LiCu2AgCl4 (I-4); DFT-HSE06; m_h* (harmonic average over directions): 2.432 m_0; median optical transition energy: 10.18 eV; alloy formation enthalpy from the I-42m parent compounds LiAg3Cl4 and LiCu3Cl4: 4.127 meV per atom
triclinic Ge2SbTe4 (P-1); DFT-PBEsol; electronic DOS in a window of about ±0.4 eV centered on the Fermi energy: 0.361 states/eV per atom